| crystal | symmetry | method | saturation magnetic polarisation J_s [T] |
|---|---|---|---|
| triclinic MgMn5Ti(PO4)6 | P1, #1 | r2SCAN+U | 0.33 |